Computed values

According to MS2, a sheet of ordered In0.5Ga0.5Te (remark: doubtful: it includes the strain energy of another functional's geometry) has a mixing energy relative to isostructural GaTe and InTe sheets of 10.97 meV/atom.